Calculated properties

r²SCAN predicts that a regular Si atom (as a self-trapping site) near the interface of monoclinic HfO2(001) on amorphous SiO2 (0.6 Å into the amorphous SiO2 from interface 1, at a site bonded to 4 O) (remark: one site in one model; a metastable level in HSE06; the carrier is trapped on other atoms nearby; involves a charge at which the stack's own anions bond to each other; the same calculation in HSE06 missed its lab check) has a trap level Et(+2/+1) above EV of monoclinic HfO2 of 0.33 eV.